DFT-r2SCAN run on amorphous InGaZnO4 of low density (5.24 g/cm³), O atom (bonded to 1 In, 2 Ga and 1 Zn; 3.80 Å from the defect) at an O vacancy (charge +2; the missing O was bonded to 1 Ga and 2 Zn; nearest metals Zn at 1.9 Å, Zn at 2.0 Å, Ga at 2.2 Å, Zn at 3.3 Å and Ga at 3.5 Å) (remark: not checked against measurements; a learned potential made the glass; without the cell's charged background, about 0.2 eV higher per unit of positive charge; with the core hole its sign may differ) finished: initial-state O 1s binding-energy shift (relative to its element's mean in the defect-free film) = -0.22 eV, initial-state O 1s binding-energy shift (relative to the same atom without the defect) = -0.07 eV